Calculated properties

crystal  symmetry  system  functional  remark  result
AlCaCu  I4/mmm, tetragonal  (100) surface, 6.5 Å film  MS0  doubtful  DOS within ~0.2 eV of E<sub>F</sub> 0.329 states/eV per atom
AlCuNiZn  F-43m, cubic  (110) surface, 8.2 Å film  GGA-PBEsol  -  DOS within ~0.2 eV of E<sub>F</sub> 0.400 states/eV per atom
Pd<sub>8</sub>W  I4/mmm, tetragonal  (100) surface, 8.2 Å film  SG4  -  DOS within ~0.2 eV of E<sub>F</sub> 1.129 states/eV per atom
C<sub>4</sub>NbTa<sub>4</sub>  I4/m, tetragonal  (001) surface, 8.9 Å film  LDA  doubtful  DOS within ~0.2 eV of E<sub>F</sub> 0.433 states/eV per atom
N<sub>2</sub>TaY  Pnma, orthorhombic  (010) surface, 8.0 Å film  HSE12s+SOC  -  DOS within ~0.2 eV of E<sub>F</sub> 0.290 states/eV per atom
Pt2NiSi4  R-3m  (11-20) surface, 9.4 Å film  vdW-DF-cx  -  DOS within ~0.2 eV of E<sub>F</sub> 0.439 states/eV per atom
Y2IrNi  Amm2  (010) surface, 5.8 Å film  HSE06  -  DOS within ~0.2 eV of E<sub>F</sub> 0.612 states/eV per atom
NaReF6  Fm-3m  (001) surface, 4.2 Å film  GGA-PBEsol  -  DOS within ~0.2 eV of E<sub>F</sub> 0.805 states/eV per atom; DOS spin polarization near E<sub>F</sub> 100 %; largest on-site spin moment 1.043 μ_B
As<sub>2</sub>SSc<sub>6</sub>  C2/m, monoclinic  (110) surface, 10.6 Å film  optPBE-vdW  -  DOS within ~0.2 eV of E<sub>F</sub> 1.358 states/eV per atom
Al<sub>3</sub>AuRu<sub>2</sub>  P4/mmm, tetragonal  (110) surface, 10.9 Å film  r2SCAN+SOC  -  DOS within ~0.2 eV of E<sub>F</sub> 0.292 states/eV per atom
Nb<sub>4</sub>W<sub>3</sub>  Cm, monoclinic  -  r2SCAN+SOC  -  DOS within ~0.2 eV of E<sub>F</sub> 0.749 states/eV per atom
Sc<sub>2</sub>SeSi  Cmcm, orthorhombic  (001) surface, 5.6 Å film  r²SCAN  -  DOS within ~0.2 eV of E<sub>F</sub> 0.678 states/eV per atom
Ag<sub>7</sub>In<sub>6</sub>  R-3m, rhombohedral  (10-11) surface, 9.6 Å film  r2SCAN+D4  -  DOS within ~0.2 eV of E<sub>F</sub> 0.312 states/eV per atom
Al<sub>3</sub>CrGe<sub>2</sub>La<sub>3</sub>  P-62m, hexagonal  (10-10) surface, 18.6 Å film  GGA-PBEsol  -  DOS within ~0.2 eV of E<sub>F</sub> 0.509 states/eV per atom; DOS spin polarization near E<sub>F</sub> -0.61 %; largest on-site spin moment 2.740 μ_B
CoNiRu  C2/m, monoclinic  (100) surface, 10.5 Å film  SOGGA  -  DOS within ~0.2 eV of E<sub>F</sub> 1.522 states/eV per atom; DOS spin polarization near E<sub>F</sub> -6.41 %; largest on-site spin moment 1.534 μ_B
Au<sub>2</sub>Ga<sub>2</sub>ScY  P-3m1, trigonal  -  optB88-vdW  -  DOS within ~0.2 eV of E<sub>F</sub> 0.415 states/eV per atom
AlTi<sub>2</sub>  Pnma, orthorhombic  (100) surface, 10.2 Å film  HSEsol  -  DOS within ~0.2 eV of E<sub>F</sub> 0.549 states/eV per atom
CuPd<sub>3</sub>  P6<sub>3</sub>/mmc, hexagonal  (0001) surface, 6.7 Å film  LDA  doubtful  DOS within ~0.2 eV of E<sub>F</sub> 1.466 states/eV per atom
CrB  -  (100) film, about 9 Å thick, with Ta for the outermost Cr  GGA-PBEsol  -  DOS within ~0.2 eV of E<sub>F</sub> 0.692 states/eV per atom
CoGaMn  I4mm, tetragonal  (110) surface, 4.2 Å film  GGA-PBEsol  -  DOS within ~0.2 eV of E<sub>F</sub> 1.165 states/eV per atom; DOS spin polarization near E<sub>F</sub> -41.29 %; largest on-site spin moment 3.166 μ_B
Au<sub>3</sub>InSc<sub>4</sub>  R-3m, rhombohedral  (11-20) surface, 4.8 Å film  GGA-PBEsol  -  DOS within ~0.2 eV of E<sub>F</sub> 1.082 states/eV per atom
Hf<sub>3</sub>Si<sub>2</sub>  -  (101) slab, about 8 Å thick, with Ta for the outermost Hf  GGA-PBEsol  -  DOS within ~0.2 eV of E<sub>F</sub> 0.723 states/eV per atom
Bi<sub>2</sub>PdSn<sub>3</sub>Sr<sub>3</sub>  -  (10-10) slab, about 14 Å thick (on the ordered crystal's own axes), with Eu for the outermost Sr  r²SCAN  -  DOS within ~0.2 eV of E<sub>F</sub> 0.845 states/eV per atom; DOS spin polarization near E<sub>F</sub> 66.33 %; largest on-site spin moment 6.542 μ_B
Nb<sub>2</sub>Ni<sub>7</sub>  C2/m, monoclinic  (001) surface, 11.7 Å film  r²SCAN  -  DOS within ~0.2 eV of E<sub>F</sub> 0.877 states/eV per atom